Computed values

Q: What does DFT-r2SCAN give for a (0001)-oriented rhombohedral Ba8V7O22 surface (R-3m)?
A: The surface energy σ is 0.55 J/m^2.

Q: What does Boltzmann equation in r2SCAN+rVV10, with Te's mass set to 79 give for tetragonal ordered CuIn0.5Ga0.5Te2 (I-4) (temperature: 300, mass of: Te, mass: 79.0)?
A: The coherence fraction κ_C/(κ_P + κ_C) at 300 K from r2SCAN BTE calculations with one element's mass modified is 1.37 %, the relative weight of four-phonon processes in the scattering of heat-conducting phonons at 300 K after changing the mass of one atomic species (r2SCAN Boltzmann transport) is 13.7 %, the phonon mean free path at 50% cumulative lattice thermal conductivity at 300 K (BTE, r2SCAN, one element's mass changed) is 234.0 nm, the BTE-calculated LTC along the a axis at 300 K using r2SCAN with one element assigned a different mass is 8.26 W/mK, the b-axis lattice thermal conductivity at 300 K (BTE, r2SCAN) with the atomic mass of one element changed is 8.26 W/mK and the r²SCAN Boltzmann transport lattice thermal conductivity κ_lat along c at 300 K with an artificial mass for one element is 7.93 W/mK.

Task: estimate the Boltzmann equation in the hybrid HSE06 result for CuGeAsTe (R3m) (temperature: 300).
Answer: HSE06-BTE average phonon linewidth normalized by frequency at 300 K 0.92 % and wave-like tunneling fraction of κ_L at 300 K from the Boltzmann transport equation with HSE06 0.41 %

Task: estimate the DFT-r2SCAN result for hexagonal ScNbGaC (P-6m2).
Answer: bulk modulus B 140 GPa